Calculated properties

Task: estimate the r2SCAN+rVV10 result for Ta solute at the Cu(111)∥BLG coincidence-lattice interface (one solute atom per 0.66 nm², matched at 12:13 surface cells, rotated by 16.1°, graphene strained by -1.5% and -1.5%) (remark: the same calculation in r2SCAN missed its lab check; an idealized interface, with no sites tried inside the graphene).
Answer: Rice-Wang change in the work of separation per solute atom (negative if embrittling) (solute on the graphene fracture surface) 5.54 eV and change in the work of separation per area (solute on the graphene fracture surface) 1.35 J/m²

Q: What does LAK on r2SCAN geometries give for an In atom (bonded to 6 O at 2.13 to 2.29 Å) in a-In–Ga–Zn–O with cation ratio In:Ga:Zn = 2:3:1 (non-defective cell, melt-quench realization 6) (remark: such values missed their lab check, which had only other elements; a learned potential made the glass)?
A: The quadrupole coupling C_Q of ¹¹⁵In is 96 MHz.

Task: estimate the BEEF-vdW on rescaled rev-vdW-DF2 geometries result for Ga in place of one Ti atom 1.1 Å below the Si/Ti-terminated Ti5Si3(0001) surface (remark: the same calculation in rev-vdW-DF2 missed its lab check on pure metals).
Answer: substitution energy (Ga taken from gaseous GaH3 minus 3/2 H2, Ti returned to solid Ti) 0.20 eV

Q: What does RPBE//r2SCAN+rVV10 give for the reaction O-H* + O-GeH3* → (O)2GeH2* + H2 (later ligand exchange; following O-H* + Ge2H6 → O-GeH3* + GeH4; the grafted Ge is bonded to one O of the surface; GeH3 = germyl) on amorphous SiO2 with 4.1 OH/nm² (slab model with a 1.45 nm² lateral cell) (remark: not checked against measurements; one patch of a glass that a learned potential made)?
A: The reaction energy (to the separated products, at the best site found) is 0.08 eV.

Q: What does r2SCAN+rVV10//rev-vdW-DF2 give for the reaction AlCpCl2* → AlCl2* + (Cp)* on Al-terminated NiAl(100) (remark: this method puts whole depositions too far uphill; an adsorbate's ring lies on the surface, and has nearly left its metal)?
A: The reaction energy (each species adsorbed separately) is -0.50 eV.

Task: estimate the DD-r2SCAN result for Mn on Ga's site next to interstitial N in wurtzite GaN (P63mc) (in its lowest form at each charge) (remark: not checked against measurements).
Answer: lowest principal value of the elastic dipole (positive if it expands the crystal) (charge +1, Fermi level at the valence band top) 5.1 eV, middle principal value of the elastic dipole (positive if it expands the crystal) (charge +1, Fermi level at the valence band top) 14.9 eV and highest principal value of the elastic dipole (positive if it expands the crystal) (charge +1, Fermi level at the valence band top) 22.0 eV

Task: estimate the HSE06-D3(BJ)//r2SCAN+rVV10 with a ωB97M-V cluster correction result for the reaction N-AlMe(OiPr)* + N2H4 → N-Al(OiPr)(NHNH2)* + CH4 (co-reactant's ligand exchange; following N-H* + AlMe2(OiPr) → N-AlMe(OiPr)* + CH4; the grafted Al is bonded to one N and two NH2 of the surface) on (0001) surface of β-Si3N4 covered with NH2 (6.0 nm⁻²) and NH (6.0 nm⁻²) (simulation box cross-sectional area: 1.50 nm2) (remark: r2SCAN+rVV10 missed its lab check on barriers; a lower path may exist).
Answer: activation barrier (from the adsorbed state) 1.49 eV, transition-state energy (relative to the separated reactants) 0.98 eV and reverse barrier (from an intermediate) 2.21 eV

Task: estimate the binary-encounter-Bethe (BEB) theory on G0W0 levels//ωB97X-D3(BJ) result for gaseous PtO(OH) (name: hydroxooxoplatinum) (remark: not checked against measurements).
Answer: peak total electron-impact ionization cross section 9.43 Å² and electron energy at the peak of the ionization cross section 86 eV

Q: What does detailed balance with unit sticking on optB88-vdW//rev-vdW-DF2 give for tmeda adsorbed on Co/Si-terminated CoSi2(110) (tmeda: tetramethylethylenediamine) (remark: the same calculation in rev-vdW-DF2 missed its lab check on binding energies)?
A: The log10 of the desorption rate constant in s⁻¹ (200 °C) is 3.5, the log10 of the desorption rate constant in s⁻¹ (300 °C) is 6.2 and the log10 of the desorption rate constant in s⁻¹ (400 °C) is 8.1.

Task: estimate the RPBE on rescaled rev-vdW-DF2 geometries result for substitutional H at the Rh site 4.3 Å below the Al/Rh-terminated RhAl(110) surface (H relaxed to one side of the vacancy, including the energy of vacancy formation) (remark: the same calculation in rev-vdW-DF2 missed its lab check on pure metals).
Answer: substitution energy (H taken from gaseous ½ H2, Rh returned to solid Rh) 2.77 eV

Q: What does HSE06 ΔSCF on r2SCAN geometries give for Al on Y's site next to interstitial O in cubic Y2O3 (Ia-3) (charge -2, on the Y site with 6 O at 2.25 to 2.33 Å, atom: O with 1 Al at 1.75 Å and 3 Y at 2.21 to 2.22 Å, part of the defect) (remark: such values missed their lab check)?
A: The core-level O 1s binding-energy shift (relative to the perfect crystal) is -0.70 eV.

Q: What does G0W0@ωB97X-D3(BJ)//ωB97X-D3(BJ) give for gaseous InCl3(OMe2) (name: trichloro(dimethyl ether)indium) (remark: not checked against measurements)?
A: The binding energy of occupied level 8 (counted from the highest, with levels of like energy grouped) is 15.0 eV, the binding energy of occupied level 9 (counted from the highest, with levels of like energy grouped) is 15.1 eV, the binding energy of occupied level 10 (counted from the highest, with levels of like energy grouped) is 15.7 eV, the binding energy of occupied level 11 (counted from the highest, with levels of like energy grouped) is 17.8 eV, the binding energy of occupied level 12 (counted from the highest, with levels of like energy grouped) is 17.8 eV and the binding energy of occupied level 13 (counted from the highest, with levels of like energy grouped) is 18.2 eV.

Q: What does RPBE give for one Pt adatom on strained Al(111) (εxx = εyy = +1.5%) (remark: not checked against measurements; the adatom is metastable, as it's lower once it enters or rearranges the surface)?
A: The hopping diffusion barrier in the easiest direction is 0.086 eV and the barrier for exchange with a surface atom is 0.212 eV.

Task: estimate the harmonic transition-state theory on optB88-vdW//rev-vdW-DF2 result for the reaction W((CH3)3CN)* → W(CH3C(CH2)(CH3)N)* + H* on W(110) (remark: the same calculation in rev-vdW-DF2 missed its lab check on barriers; the barrier may be too low, as DFT didn't follow the whole path).
Answer: log10 of the backward rate constant in s⁻¹ (300 °C, per site at unit coverages) 4.4

Q: What does B3LYP-D4/C-PCM with 12 explicit outer waters give for [WOF(OH)3]- (solvent: water) (TBP, 2S+1 = 2)?
A: The mean bond length from W to F is 1.998 Å, the mean bond length from W to oxo is 1.726 Å, the mean bond length from W to hydroxide is 1.982 Å, the number of hydrogen bonds donated to the outer waters is 3 and the number of hydrogen bonds accepted from the outer waters is 7.

Q: What does r2SCAN+rVV10 give for a C atom (in C4H12NSi; bonded to 3 H and Si) of reacted SiMe2(NMe2)2 (split into C4H12NSi (on Ta), C2H5N (on Ta) and H (on Ta)) on adsorbate-free Ta(110) (θ = 0.81 nm⁻²) (remark: other products may be lower)?
A: The shortest bond length C-H is 1.09 Å, the longest bond length C-H is 1.10 Å, the bond length C-Si is 1.89 Å and the height above the adsorbate-free surface's top heavy atom is 3.5 Å.